Calculated properties

Formula, Space group, Theory, Result
YCu4Al8, I4/mmm, r2SCAN meta-GGA, Cu–Al nearest-neighbor distance 2.54 Å; shortest Al–Al bond length 2.65 Å; Y–Al nearest-neighbor distance 3.04 Å
C13H13OP, Pc, r2SCAN+rVV10, C–H nearest-neighbor distance 1.08 Å; shortest C–C bond length 1.39 Å; H–P nearest-neighbor distance 1.42 Å; P–O nearest-neighbor distance 1.50 Å
Ag8Se, I4/mmm, r2SCAN meta-GGA, shortest Ag–Ag bond length 2.84 Å; Ag–Se nearest-neighbor distance 2.94 Å
La2Pd6BAs, R-3m, r2SCAN meta-GGA, Pd–B nearest-neighbor distance 2.08 Å; Pd–As nearest-neighbor distance 2.59 Å; La–Pd nearest-neighbor distance 3.01 Å